Calculated properties

Calculations on Hg on Ga's site in β-Ga2O3 [C2/m] (charge 0, spin 1/2, on the Ga site with 6 O at a mean 2.00 Å, about C1 symmetry, nucleus: Hg with 6 O at 2.10 to 2.40 Å, part of the defect and with the most spin) with HSE06 hybrid DFT (remark: the isotropic part lacks core polarization) yield a smallest principal ¹⁹⁹Hg hyperfine interaction constant by absolute value of -1784 MHz, an intermediate-magnitude principal value of the ¹⁹⁹Hg hyperfine tensor of -1848 MHz and a Hg-199 hyperfine principal value with the largest modulus of -2283 MHz.